Computed values

When Si: the Si(001) surface with 1 As, 2 B and 2 H added, structure 3444d5 is calculated with PBEsol, the total energy change from the initial state is -4.30 eV.

We ran PBEsol on HfO2: polar orthorhombic HfO2 with 1 C and 3 Si added, and 3 Hf removed, structure 4a3e69 and found that its total energy change from the initial state is 1.33 eV.